First-principles data

crystal; symmetry; case; theory; remark; rigid ΔW_sep per Pd atom (doped minus pure crystal) [eV]; critical cleavage stress σ_c for rigid separation [GPa]; change in peak cohesive stress (σ_max − σ_max,pure)/σ_max,pure [%]
Ru; P63/mmc; (0001) cleavage through a layer of substitutional Pd on Ru sites, Γ_Pd = 3.95 nm⁻² (1 per 4 primitive 2D cells), cell charge q = 0, cleaved between atomic planes spaced by 2.13 Å; r²SCAN; not checked against measurements; -0.96; 36.2; -8.6